DFT results

ZrPdGa (space group Pnma) was studied in DFT (r2SCAN), where its ρλ product along the least favorable axis equals 85.5 ×10⁻¹⁶ Ω m². Fe3Ni (space group I4/mmm) was studied in DFT (r2SCAN), where its ρλ product along the least favorable axis equals 9.39 ×10⁻¹⁶ Ω m² and its spin polarization of the current equals 75 %. Within DFT (r2SCAN), ZnNiSr (space group P$\bar{6}$m2) is found to have a ρλ product along the least favorable axis of 21.8 ×10⁻¹⁶ Ω m². Within DFT (r2SCAN), PtMg$_{5}$ (space group Pmma) is found to have a ρλ product along the least favorable axis of 14.9 ×10⁻¹⁶ Ω m². Within DFT (r2SCAN), Al$_{3}$FeHf$_{2}$ (space group P6$_{3}$/mmc) is found to have a ρλ product along the least favorable axis of 39.1 ×10⁻¹⁶ Ω m². Within DFT (r2SCAN), In$_{3}$ZnSc$_{2}$ (space group Fmmm) is found to have a ρλ product along the least favorable axis of 19.1 ×10⁻¹⁶ Ω m². RuMn$_{2}$Ta$_{3}$ (space group P4/mmm) was studied in DFT (r2SCAN), where its ρλ product along the least favorable axis equals 24.1 ×10⁻¹⁶ Ω m². Mg3Ru2PtSn3 (space group P-62m) was studied in DFT (r2SCAN), where its ρλ product along the least favorable axis equals 21.0 ×10⁻¹⁶ Ω m². Ni$_{4}$YbB (space group P6/mmm) was studied in DFT (r2SCAN), where its ρλ product along the least favorable axis equals 24.9 ×10⁻¹⁶ Ω m². SrPt3P (space group P4/nmm) was studied in DFT (r2SCAN), where its ρλ product along the least favorable axis equals 21.8 ×10⁻¹⁶ Ω m². Within DFT (r2SCAN), Sr2PtCu3Sn4 (space group P-4m2) is found to have a ρλ product along the least favorable axis of 35.3 ×10⁻¹⁶ Ω m². Nb3Ru5 (space group Cmmm) was studied in DFT (r2SCAN), where its ρλ product along the least favorable axis equals 13.8 ×10⁻¹⁶ Ω m². ZrHf$_{2}$Sb (space group Cmcm) was studied in DFT (r2SCAN), where its ρλ product along the least favorable axis equals 71.6 ×10⁻¹⁶ Ω m². RhNiV$_{2}$ (space group P4/mmm) was studied in DFT (r2SCAN), where its ρλ product along the least favorable axis equals 6.39 ×10⁻¹⁶ Ω m². Within DFT (r2SCAN), Fe4Ni5 (space group I4/mmm) is found to have a ρλ product along the least favorable axis of 10.6 ×10⁻¹⁶ Ω m² and a spin polarization of the current of 85 %. Al$_{4}$CuNi$_{5}$ (space group P4/mmm) was studied in DFT (r2SCAN), where its ρλ product along the least favorable axis equals 15.0 ×10⁻¹⁶ Ω m². Within DFT (r2SCAN), Ir3PdAl4 (space group P4/mmm) is found to have a ρλ product along the least favorable axis of 21.8 ×10⁻¹⁶ Ω m². Mg$_{4}$YBa$_{3}$ (space group P4/mmm) was studied in DFT (r2SCAN), where its ρλ product along the least favorable axis equals 43.7 ×10⁻¹⁶ Ω m² and its spin polarization of the current equals -5 %. Within DFT (r2SCAN), CrNbP (space group Pnma) is found to have a ρλ product along the least favorable axis of 30.8 ×10⁻¹⁶ Ω m² and a spin polarization of the current of -37 %. Pt$_{2}$SrO$_{4}$ (space group P$\bar{1}$) was studied in DFT (r2SCAN), where its ρλ product along the least favorable axis equals 274 ×10⁻¹⁶ Ω m². Within DFT (r2SCAN), La2Mg5Ag5 (space group Pmmm) is found to have a ρλ product along the least favorable axis of 19.9 ×10⁻¹⁶ Ω m². Al$_{2}$IrNb (space group P4/mmm) was studied in DFT (r2SCAN), where its ρλ product along the least favorable axis equals 15.2 ×10⁻¹⁶ Ω m². Within DFT (r2SCAN), Al$_{3}$GaZn$_{4}$Y$_{2}$ (space group P$\bar{4}$m2) is found to have a ρλ product along the least favorable axis of 29.7 ×10⁻¹⁶ Ω m². Tl$_{2}$Hg$_{2}$Ba (space group P4$_{2}$/mnm) was studied in DFT (r2SCAN), where its ρλ product along the least favorable axis equals 41.1 ×10⁻¹⁶ Ω m². Within DFT (r2SCAN), InAuPt$_{6}$ (space group P4/mmm) is found to have a ρλ product along the least favorable axis of 7.62 ×10⁻¹⁶ Ω m². ZrSc$_{3}$ (space group Pmm2) was studied in DFT (r2SCAN), where its ρλ product along the least favorable axis equals 45.1 ×10⁻¹⁶ Ω m². HgPd$_{3}$Mg$_{2}$ (space group Cmmm) was studied in DFT (r2SCAN), where its ρλ product along the least favorable axis equals 17.9 ×10⁻¹⁶ Ω m². V7Fe6 (space group R-3m) was studied in DFT (r2SCAN), where its ρλ product along the least favorable axis equals 16.0 ×10⁻¹⁶ Ω m² and its spin polarization of the current equals 2 %. Within DFT (r2SCAN), Zn$_{3}$WHf$_{4}$ (space group P4/mmm) is found to have a ρλ product along the least favorable axis of 49.9 ×10⁻¹⁶ Ω m². Within DFT (r2SCAN), SnHoGe (space group Cmcm) is found to have a ρλ product along the least favorable axis of 27.7 ×10⁻¹⁶ Ω m². Sn$_{2}$SbO$_{6}$ (space group P4$_{2}$/mnm) was studied in DFT (r2SCAN), where its ρλ product along the least favorable axis equals 41.8 ×10⁻¹⁶ Ω m². Within DFT (r2SCAN), Y3Rh4In (space group P4/mmm) is found to have a ρλ product along the least favorable axis of 23.3 ×10⁻¹⁶ Ω m².